Calculated properties

| crystal | symmetry | functional | volume [Å³/atom] |
|---|---|---|---|
| Bi2AgY | P4/nmm | r²SCAN | 26.5 |